Computed values

GGA-PBE predicts that In3Al3Sb4As2 (Cm) (remark: doubtful: it includes the strain energy of another functional's geometry) has a ΔHf of -0.17 eV atom⁻¹.
rev-vdW-DF2 predicts that a nanosheet of hafnium zirconium tin sulfide (HfZrSn2S8) (Pm) (1 layer) (remark: doubtful: it includes the strain energy of another functional's geometry) has a ΔHf of -0.97 eV atom⁻¹.